Computed values

Crystal & Symmetry & Theory & Remark & Net moment [μB/atom] \\
\hline
gamma-CuBr & F-43m & HSE06+D3 & - & 0.00 \\
orthorhombic Ba₂Ni₂Hg & Cmmm, No. 65 & r²SCAN & the magnetic order is undecided & 0.00 \\
triclinic K₂MgMoO₂(AsO₄)₂ & P1, No. 1 & r²SCAN & - & 0.00 \\
triclinic Mg₂Sn₂(TeO₄)(SO₄)₅ & P1, No. 1 & r²SCANh & - & 0.00 \\
orthorhombic Ag₂S & Cmcm, No. 63 & HSE & - & 0.00 \\
tetragonal LiMg₆CrO₈ & P4/mmm, No. 123 & HSE & - & 0.00 \\
tetragonal ZnBeTe₂ & P-4m2, No. 115 & HSEsol & - & 0.00 \\
Ag2Se & Pnma & r²SCAN+rVV10 & - & 0.00 \\
cubic CuRh₂Se₄ & Fd-3m, No. 227 & r²SCAN & - & 0.00 \\
orthorhombic V₁₂RhGe₃ & Pmmm, No. 47 & r²SCAN & - & 0.00 \\
hexagonal Ti₄TlAlC₂ & P-6m2, No. 187 & r²SCAN & - & 0.00 \\
monoclinic BaGe₇N₁₀ & Pc, No. 7 & HSE & - & 0.00 \\
cubic HfZrMo₄ & F-43m, No. 216 & r²SCAN & - & 0.00 \\
moganite (SiO2) & C2/c & r²SCAN+rVV10 & - & 0.00 \\
tetragonal GaPb₂Sb & I-42d, No. 122 & r²SCAN+rVV10 & - & 0.00 \\
cubic V₃Ni & Pm-3n, No. 223 & r²SCAN+rVV10 & - & 0.00 \\
monoclinic SrAs₂ & P2₁/m, No. 11 & r²SCAN+rVV10 & - & 0.00 \\
monoclinic LaVO₄ & P2₁/c, No. 14 & r²SCAN+rVV10 & - & 0.00 \\
triclinic Ca₁₆N₈TeF₇ & P-1, No. 2 & HSE & the magnetic order is undecided & 0.03 \\
hexagonal Sc₂MgN & P6₃/mmc, No. 194 & LDA & - & 0.00 \\
monoclinic HgP & C2/m, No. 12 & r²SCAN+rVV10 & - & 0.00 \\
monoclinic Na₃PtIn₃O₈ & C2/m, No. 12 & r²SCAN & - & 0.00 \\
trigonal Mg₂Ga₂S₅ & P-3m1, No. 164 & HSE06+D3 & - & 0.00 \\
hexagonal perovskite BaNiO₃ & - & r²SCAN+rVV10 & - & 0.00 \\
orthorhombic Hf₃AlC & Cmcm, No. 63 & GGA-PBEsol & - & 0.00 \\
triclinic Ba₇PdW₈O₃₂ & P1, No. 1 & B3LYP & - & 0.00 \\
cubic Mg₃As₂ & Ia-3, No. 206 & r²SCAN+rVV10 & - & 0.00 \\
CaRhO3 & Cmcm & GGA-PBEsol & - & 0.00 \\
monoclinic YIn₃N₄ & Cm, No. 8 & r²SCAN & - & 0.00 \\
hexagonal Pd₂SbTe & P-6m2, No. 187 & r²SCAN & - & 0.00 \\
orthorhombic Ca₄Zr₃V₈TcO₃₂ & Fmm2, No. 42 & HSEsol & the magnetic order is undecided & 0.06 \\
monoclinic Ag₂CdSiTeSe₃ & Cm, No. 8 & r²SCAN+rVV10 & - & 0.00 \\